Calculated properties

We ran r2SCAN meta-GGA on HP-Bi2O3 ((10-10) in-plane biaxial strain of -1.6%) and found that its elastic strain energy is 2.676 meV per atom and its mean biaxial stress (tension positive) is -1.747 GPa.

When SnS2 (No. 227) (uniaxially strained by -3.6% along [001]) is calculated with r2SCAN meta-GGA, the elastic strain energy is 5.018 meV per atom and the uniaxial stress (tension positive) is -1.839 GPa.